Computed values

Formula; System; Theory; Remark; Stable charge state at the VBM of Si0.25Ge0.75 [e]; Stable charge state at the CBM of Si0.25Ge0.75 [e]
interstitial H near the interface of SiO2 on relaxed Si0.25Ge0.75(001); amorphous SiO2 layer, 5.7 Å away from interface 2, bonded to 1 oxygen when the charge is +1 and to 1 silicon when it is -1; HSE06 hybrid DFT; "one site in one model; shallow levels aren't counted; its depth differs with its charge"; 1; -1